Q: What does r2SCAN+U give for the (011) face of copper molybdenum fluoride (CuMoF6) [P-1] (top layer a half-occupied layer of Cu, then F)?
A: The specific surface energy is 0.50 J/m².

Task: estimate the r²SCAN result for the (100) face of hafnium tantalum carbide (Hf2Ta2C3) [C2/m] (top layer a half-occupied layer of C, then HfTa).
Answer: specific surface energy 2.92 J/m²